Simulation summary

With r²SCAN, we obtain for Sc₂In₂Al₃N₇ (Cm, #8) a volume of 10.6 Å³/atom.
With r²SCAN, we obtain for Ba₂SnWS₆ (Pmn2₁, #31) (remark: doubtful) an electron effective mass of 1.88 m_e.
Calculations on Ir₂NiCuAl₄ (Amm2, #38) with PET-OMat-S (machine-learned potential) yield a formation energy of -0.69 eV/atom.
Calculations on Ru₅Rh₃ (Im3̄m, #229) (on the lattice of Ru5Co3) with AM05 (remark: doubtful) yield a magnetic moment of 0.00 μB/atom.